| Formula | Symmetry | Case | Method | Remark | Surface energy [J/m2] |
|---|---|---|---|---|---|
| O1 V1(11-20) slab | R-3m, #166 | 6.6 Å film | DFT (PBEsol) | doubtful | 1.63 |
| BaGa4 | I4/mmm | (100) surface, 13.6 Å film | PET-MAD-S 1.6 (machine-learned potential) | - | 0.77 |
| RbMnO4 | Pnma | (001) surface, 3.8 Å film | DFT (PBEsol) | - | 0.10 |
| Ba3 Cl2 Sn1(100) slab | Immm, #71 | 9.5 Å film | DFT (r2SCAN) | - | 0.50 |
| As3 Ga5 P1 Sb1(010) slab | Cm, #8 | 6.0 Å film | DFT (r2SCAN) | - | 0.72 |
| N1 Sc2 Zn1(001) slab | Cmcm, #63 | 8.8 Å film | PET-OMat-S (machine-learned potential) | - | 1.18 |
| Heusler MnRu2Ga | Fm-3m | (110) surface, 6.3 Å film | DFT (PBEsol) | not the ground state | 2.58 |
| LaIrGa3 | I4mm | (100) surface, 8.6 Å film | PET-OMat-S (machine-learned potential) | - | 0.95 |